{"compound": "Cs4LiAgV2O8", "space_group": "Cm", "system": "-1.5% uniaxial strain along [100]", "method": "GGA-PBEsol", "energy relative to the unstrained cell [meV/atom]": 0.442, "uniaxial stress, positive in tension [GPa]": -0.427}
{"compound": "Ba2ScTaO6", "space_group": "P4/mmm", "system": "+0.5% uniaxial strain along [100]", "method": "GGA-PBEsol", "energy relative to the unstrained cell [meV/atom]": 0.271, "uniaxial stress, positive in tension [GPa]": 1.450}